DFT results

Q: What does r2SCAN+rVV10 give for PH3 adsorbed on bare ZrN(100) (coverage 0.73 per nm², intact) (remark: the program warned about an electronic state)?
A: The shortest bond from adsorbate P to surface Zr is 2.79 Å and the largest change in P-H bond length on adsorption is -0.001 Å.

Q: What does r2SCAN+rVV10 give for adsorbed PH₃ on the hydroxylated (001) surface of monoclinic ZrO₂, with 7.5 bridging OH groups per nm² (molecular adsorption, coverage 0.93 nm⁻²)?
A: The shortest bond from adsorbate P to surface Zr is 2.97 Å and the largest change in P-H bond length on adsorption is -0.007 Å.